First-principles data

amorphous oxide with a metal composition of In:Ga:Zn = 1:4:1, O atom (bonded to 1 In, 2 Ga and 1 Zn; 2.82 Å from the defect) at interstitial H (charge -1; as H on metal; nearest metals Ga at 1.6 Å, Ga at 2.1 Å, In at 3.1 Å, Ga at 3.3 Å and Ga at 3.4 Å) / r2SCAN meta-GGA (remark: such values missed their lab check; a learned potential made the glass; usually not the lowest form at this charge; includes a lasting rearrangement of the glass; the sign means little, as η is near 1) / ¹⁷O quadrupolar coupling constant C_Q 1.15 MHz / EFG asymmetry parameter η 0.99
amorphous In-Ga oxide (In:Ga = 1:2), O atom (bonded to 1 In and 2 Ga; 3.87 Å from the defect) at an O vacancy holding one H (charge +1; as H on metal; the missing O was bonded to 3 Ga; nearest metals Ga at 1.7 Å, Ga at 1.9 Å, Ga at 2.2 Å, In at 3.2 Å and Ga at 3.7 Å) / r2SCAN meta-GGA (remark: such values missed their lab check; a learned potential made the glass; includes a lasting rearrangement of the glass) / ¹⁷O quadrupolar coupling constant C_Q 5.30 MHz / EFG asymmetry parameter η 0.12